PBEsol on r2SCAN geometries gives iron interstitial in hydrogenated silicon nitride glass (SiN:H), 20 at.% hydrogen (in charge state +2, EF = (E_VBM + E_CBM)/2, averaged over the most favourable site per cell) (remark: not checked against measurements; the glass is a bond-switching model; the guest binds to a flaw of the glass in some cells) a solution energy relative to bulk Fe of 3.48 eV and an E_sol (ref. free Fe atom) of -2.17 eV. optB88-vdW//rev-vdW-DF2 predicts that the dissociation of adsorbed Mo(CO)6 into adsorbed Mo(CO)5 and CO on the Si-terminated Mo5Si3(110) surface (remark: the same calculation in rev-vdW-DF2 missed its lab check) has an ETS − EIS, with the adsorbed reactant as initial state of 0.57 eV and a transition-state energy relative to the gas-phase reactant of 0.08 eV.